Computed values

Crystal  Case  Theory  Remark  Result
zinc-blende SiGe  complex formed by a silicon vacancy and a substitutional phosphorus impurity at the germanium site, ordered alloy phase, net charge -1, trigonal (C3v) defect symmetry  PBEsol at r2SCAN's lattice  the ground state's spin is unsure; another spin is lower in r2SCAN  mean distance from P to 3 Si neighbours (for the defect's P, 64-site cell, one k-point) 2.313 Å
4H-SiC  complex formed by a substitutional phosphorus impurity at the carbon site and a substitutional gallium impurity at the silicon site, 4H structure, net charge 0, Cs-symmetric geometry  PBEsol at r2SCAN's lattice  -  mean distance from P to 3 Si neighbours (for the defect's P) 2.131 Å